Calculated properties

bare a-InGaZnO<sub>4</sub>, surface Zn atom (bonded to 3 O, and to O of the adsorbate; 1.6 Å below the adsorbate-free surface's top heavy atom) beside intact adsorbed MeOH, coverage 0.86 per nm² by HSE06 ΔSCF on r²SCAN+rVV10 geometries (remark: its lab check passed, but had no case like this; one small patch, and a learned potential made the glass) => E<sub>B</sub>(Zn 2p3/2) − E<sub>B</sub>(substrate Zn 2p3/2) 0.34 eV
ferroelectric orthorhombic HfO<sub>2</sub>, As<sub>i</sub>, in the growth that favours it most, with chemical potentials relative to the elements of 0 eV for As by r²SCAN with HSE06 band edges (remark: a lower state may be missing; not converged with the cell's size; not checked against measurements) => E<sub>f</sub>(q = +3, E<sub>F</sub> = E<sub>VBM</sub>) -1.90 eV, ΔH<sub>f</sub> (E<sub>F</sub> = E<sub>VBM</sub> + E<sub>g</sub>/2) 7.22 eV
hydroxylated rutile SnO2(110), with 4.7 terminal OH and 4.7 bridging OH per nm², inhibitor layer of (dimethylamino)trimethylsilane (bound by SiMe3(NMe2) + H* → SiC3H9* + C2H7N), 1.29 nm² cell by ωB97M-V//r²SCAN+rVV10 (remark: r2SCAN+rVV10 missed its lab check on layers' densities and losses; this layer may not form) => saturation coverage, until sites run out or further molecules gain over 0.5 eV less than the first 2.3 molecules per nm²
reaction H<sub>2</sub>O<sub>2</sub> + Si(GeH<sub>3</sub>)<sub>3</sub>(SiH<sub>2</sub>OH) → H<sub>2</sub>O + Si(GeH<sub>3</sub>)<sub>3</sub>(OSiH<sub>2</sub>OH) in aqueous solution, undissociated molecules at 1 mol/L in pure water, no explicit solvent by ωB97M-V/C-PCM//B3LYP-D4 (remark: checked against only a few measurements) => change in Gibbs energy on reaction at 25 °C -503.8 kJ mol⁻¹
an O vacancy near the interface of amorphous Al2O3 on β-Ga2O3(-201), 1.1 Å into the β-Ga2O3 from interface 1, total charge +1, reaction: H in the O vacancy → the vacancy + H on a nearby anion by HISS + transition-state theory with a kT/h prefactor (remark: one path at one site in one model; not checked against measurements) => log10 k<sub>f</sub> (k<sub>f</sub> in s⁻¹, ZPE-corrected) at 125 °C -8.5, log10 k<sub>f</sub> (k<sub>f</sub> in s⁻¹, ZPE-corrected) at 400 °C 0.4
α-cristobalite SiO2(101) with 4.9 single silanols per nm², etch step (*O)2HfF2 + HF(g) → (*O)HfF3 + *OH (HF breaking the Hf-O back bond; once the site has reacted with 1 HF; Hf in place of the reacting Si atom; the site also has a dative bond to *OH), 1.63 nm² cell by r²SCAN+rVV10 (remark: not checked against measurements; other bonds change too) => product energy relative to the separated reactants at the best site found -0.71 eV
antipolar o-ZrO<sub>2</sub> (Pbca) containing 6.25% La and 3.12% Ti on a cation basis plus compensating V_O on 1.56% of the O sublattice, stress-free, one quasi-random Zr29La2TiO63 cell by DFT-LDA (remark: not checked against measurements) => minimum pseudocubic lattice parameter 5.009 Å, b<sub>pc</sub> (a<sub>pc</sub> ≤ b<sub>pc</sub> ≤ c<sub>pc</sub>) 5.065 Å, longest pseudocubic lattice constant 5.222 Å
HfN [Fm-3m], manganese diffusing by the vacancy mechanism, on N's site, paired with a vacancy of N by RPBE on r²SCAN geometries (remark: the same calculation in r2SCAN missed its lab check) => E<sub>a</sub> for diffusion at constant c<sub>v</sub> 2.06 eV